DFT results

Q: What does HSE06-D3(BJ)//r2SCAN+rVV10 with a ωB97M-V cluster correction give for the etch step (*O)2SiF2 + Cl2(g) → (*O)SiClF2 + *OCl (Cl2 breaking the Si-O back bond; once the site has reacted with 1 HF) on non-crystalline SiO2 with free OH at an areal density of 1.4 nm⁻² (Si center, neighbors before reaction F (1.58 Å), F (1.58 Å), O (1.59 Å) and O (1.61 Å), scission of the 1.61 Å bond, 1.45 nm² cell) (remark: r2SCAN+rVV10 missed its lab check on barriers; a lower path may exist; one patch of a glass that a learned potential made; one site of one small amorphous model; other bonds change too; the surface is metastable, as it has a lower form)?
A: The intrinsic activation barrier (referenced to the adsorbed reactants) is 3.37 eV, the barrier height relative to the separated reactants is 3.01 eV, the energy barrier for the reverse reaction is 2.49 eV and the overall energy barrier (largest rise from any state to a later one) is 3.37 eV.